Simulation summary

compound	symmetry	system	method	remark	result
monoclinic Sr2IrCd2	C2/m, no. 12	-	MACE-MPA-0 (machine-learned potential)	-	enthalpy of formation -0.27 eV per atom
trigonal CoNiCu4	P3m1, no. 156	(11-20) face, film 6.2 angstroms in thickness	AM05	doubtful: it includes the strain energy of another functional's geometry	surface energy per unit area 2.57 J m-2
BeZn3Te4	I-42m	(100) surface, 6.0 Å film	DFT-HSE06	-	theoretical Eg 1.37 eV
Ca3PdAl3Ge2	P-62m	-	PET-OMAD-S (machine-learned potential)	-	modulus of rigidity (Hill average) 54.11 GPa; aggregate Young's modulus Y (VRH) 129.2 GPa; elastic tensor component C11 131.3 GPa; elastic tensor component C12 31.20 GPa; elastic tensor component C13 44.38 GPa; elastic tensor component C33 132.1 GPa
cubic zinc monoxide	F-43m, no. 216	Pt incorporated on the Zn sublattice, sublattice concentration 1/16	MACE-MPA-0 (machine-learned potential)	-	ΔE_sub 4.81 eV
SrNiGe2	Cmmm	(100) surface, 8.3 Å film	WC	-	average DOS within approximately ±0.2 eV of the Fermi level 0.620 states/eV per atom
ScSeS	P21	-	DFT-PBEsol	doubtful: the cell's symmetry or starting geometry may have kept it from a lower structure	average DOS within approximately ±0.2 eV of the Fermi level 0.001 states/eV per atom
monoclinic Cs2OsO2F4	C2/m, no. 12	(010) face, film 9.5 angstroms in thickness	DFT-HSE06	-	theoretical Eg^dir 2.690 eV
NbPt2Pd6	C2/m	(100) surface, 11.1 Å film	DFT-r2SCAN	-	workfunction 4.69 eV
ScZr3Ru4	R-3m	(10-10) surface, 6.6 Å film	HSEsol	-	average DOS within approximately ±0.2 eV of the Fermi level 0.563 states/eV per atom
Zr3Zn4Se	I4/mcm	-	r2SCAN+SOC	-	average DOS within approximately ±0.4 eV of the Fermi level 0.476 states/eV per atom
orthorhombic Zr4Co	Ibam, no. 72	(010) face, film 6.3 angstroms in thickness	DFT-r2SCAN	-	workfunction 3.58 eV